Calculated properties

We ran r²SCAN on an In atom (bonded to 5 O; 3.84 Å from the defect) at interstitial H (charge +1; as a hydroxyl; nearest metals Ga at 2.4 Å, Zn at 2.6 Å, Ga at 3.2 Å, In at 3.2 Å and Ga at 3.4 Å) in a-InGaZnO<sub>4</sub> at a low density of 4.75 g/cm³ (remark: such values missed their lab check, which had only other elements; a learned potential made the glass; includes a lasting rearrangement of the glass) and found that its quadrupole coupling C_Q of ¹¹⁵In is 231 MHz and its field-gradient asymmetry η is 0.78.